Computed values

According to BLYP, the (0001) facet of D019 WIr3 (4.4 Å film) has a calculated energy gap of 0.00 eV.
According to PBEsol+DMFT, the (11-20) surface of BaFeTeO6 [P312] (10.2 Å film) has a calculated energy gap of 1.11 eV.
At the r2SCAN level, the (010) facet of AgCdAlTe3 [Cm, No. 8] (11.1 Å film) shows an electron affinity (EA) of 3.61 eV.
According to r2SCAN+rVV10, tungsten incorporated on the germanium sublattice (W_Ge) in Bi2Ge3O9 [P63/m, No. 176] (1 in 6) has a lattice parameter along the a axis of 6.880 Å, a c-axis lattice parameter of 9.948 Å, an average distance from the dopant site to its 4 nearest neighbors of 1.901 Å and a relative variation of the volume per atom of -3.329 %.
According to LDA, Co5Ag3 [P3m1, No. 156] (remark: doubtful: it includes the strain energy of another functional's geometry) has a ΔH_f of 0.37 eV atom⁻¹.
According to HSE06+D3, a sheet of Mo3S3SeTe2 [Cm] (2 layers) has a mean nearest-neighbour distance of 2.465 Å, a distance between the outermost atomic planes of 10.39 Å and a mean spacing of neighbouring layers of 6.773 Å.
According to LDA, Pb2SeTe [Pmn21] (remark: doubtful: it includes the strain energy of another functional's geometry) has a ΔH_f of -0.42 eV atom⁻¹.
At the MACE-MPA-0 (machine-learned potential) level, the (110) surface of Zr2FeIn [P4/mmm] (11.1 Å film) shows a γ_surf of 1.38 J/m2.
According to HSE06, neutral antisite zirconium on the iridium sublattice (Zr_Ir) in ZrNbMoIr [F-43m, No. 216] (32-atom cell, from the pure elements) (remark: doubtful: it includes the strain energy of another functional's geometry) has a formation energy E_f of 3.06 eV.
According to SevenNet-0+D3(BJ) (machine-learned potential), ordered Cs1.5Rb0.5Li2SiO4 [P1, No. 1] has a polycrystalline transverse sound velocity of 2.323 km s⁻¹ and a Debye temperature from elastic constants of 309.6 K.
According to HSE06, VNiSi [Pnma, No. 62] has a mean density of states in a window of roughly ±0.4 eV centred on E_F of 0.504 states/eV per atom.
At the PBEsol level, the (11-20) facet of LiSbO3 [R-3c, No. 167] (7.8 Å film) shows an ionization potential of 7.29 eV.